Within HSE06, the (11-20) face of TaKO3 (R-3, #148) (5.4 Å film) is found to have a surface energy of 0.44 J/m2.

Within MACE-MPA-0 (machine-learned potential), the (010) face of Ga2Hf (Cmmm, #65) (12.7 Å film) is found to have a surface energy of 1.42 J/m2.